Formula  Space group  Case  Method  Remark  Result
Rb2NbVO6  Pmc2_1  -  DFT (r2SCAN)  -  mass per unit volume 3.80 g/cm³; energy relative to competing phases 58 meV/atom; cohesive energy 5.54 eV per atom
BiIO6  R3  -  hybrid DFT (HSE06)  -  calculated band gap 2.57 eV
ErLuCl6  Amm2  -  r²SCAN+rVV10  -  ΔHf -2.64 eV per atom
Ge with 10% Si, doped with 10^19.5 cm⁻³ Ga, grown at 600 °C  -  -  Ours   (r²SCAN)  an upper limit  log10 of the compensating charge concentration in cm⁻³ 12
In2Mo3O12  Pbcn  -  DFT (r2SCAN)  -  volume 18.5 Å3/atom
AuThN  P4/nmm  (001) face  r²SCAN+rVV10  -  surface energy per unit area 0.88 J/m2
TbCoGe3  I4mm  -  DFT (r2SCAN)  -  ΔHf -0.49 eV per atom
KLiSiF6  F-43m  -  DFT (r2SCAN)  -  net spin moment 0.00 μB/atom